Crystal	Symmetry	System	Theory	Remark	Defect formation energy [eV]
In4Al2P3As3	Pmm2	neutral As antisite on the In site (site 3 of 4), 24-atom cell, chemical potentials of the pure elements	PBEsol	-	1.66
HfZrCTe	P-3m1	neutral Te antisite on the Hf site, 32-atom cell, chemical potentials of the pure elements	HSE06	doubtful: it includes the strain energy of another functional's geometry	6.07